Computed values

Within PBEsol on HSE06 geometries, P on Si's site next to Ti on Si's site in 4H-SiC in P63mc (4H polytype, charge 0, spin 1/2, on the quasi-cubic site of Si and the quasi-cubic site of Si, about C1 symmetry, nucleus: Ti with 4 C at 2.02 to 2.11 Å, part of the defect and with the most spin) is found to have a spin density integrated over the atom's Voronoi cell of 0.557 electrons.